TiPdCuGa (F-43m) by r2SCAN meta-GGA -> bulk elastic modulus 163 GPa
KTl2OsCl8 (P2/m) by r2SCAN+rVV10 -> valence-band separation Ev1 − Ev2 within the VBM spin channel 0.00 eV
Sc3Hf2Sb3 (P63/mcm) by r2SCAN meta-GGA -> EFG Vzz (Sc) -1.95 ×10²¹ V/m², scandium electric field gradient (EFG) asymmetry parameter 0.28, Sc quadrupolar coupling constant CQ (absolute value) 10.4 MHz, highest zero-field quadrupole resonance frequency of the Sc nuclei 2.20 MHz, EFG Vzz (Hf) -5.18 ×10²¹ V/m², hafnium electric field gradient (EFG) asymmetry parameter 0.00
C30H18N4O6 (P1) by r2SCAN+rVV10 -> average electron effective mass 6.00 m0
Mg2Co2Ga (Immm) by r2SCAN meta-GGA -> DOS(EF) 0.40 per eV per atom
CoHf6N4 (Cmcm) by r2SCAN+SOC -> orbital moment μL of Co for spins parallel to the c axis 0.049 μB, orbital magnetic moment of cobalt with spins along the a axis 0.039 μB
ordered K1.5Li0.5MoO4 (P-3m1) by r2SCAN meta-GGA -> average electron effective mass 7.40 m0
LaAlSn2 (P4/mmm) by r2SCAN meta-GGA -> average Bader charge of La 1.25 e, average Bader charge of Al -0.08 e, average Bader charge of Sn -0.59 e
Cs2TiSe2S (P-1) by r2SCAN+rVV10 -> n(Cs 5p) per atom summed over filled states 6.0, occupied Cs 5p band center relative to the valence band maximum -7.58 eV, n(Ti 3d) per atom summed over filled states 2.7, occupied Ti 3d band center relative to the valence band maximum -1.72 eV, n(Se 4p) per atom summed over filled states 4.9, occupied Se 4p band center relative to the valence band maximum -0.96 eV
ordered Na0.5Li0.5AgCl2 (Pmn21) by r2SCAN+rVV10 -> average Bader charge of Na 0.88 e, average Bader charge of Li 0.92 e, average Bader charge of Ag 0.60 e, average Bader charge of Cl -0.75 e
MgIrGe (P4/nmm) by r2SCAN meta-GGA -> width of the hyperbolic region 0.00 eV, average interband dielectric loss factor ε″ over the 800–2500 nm band 9.2
CsAuPSeS2 (C2/m) by r2SCAN+rVV10 -> E_f -0.68 eV/atom